Compound; Space group; Method; Result
Zr2Ta3Ir; R-3m; r²SCAN; volume per atom 19.4 Å³/atom
Ir4Fe; R-3m; r²SCAN; lowest q = 0 optical phonon frequency ν_opt (minus sign if imaginary) 60.21 1/cm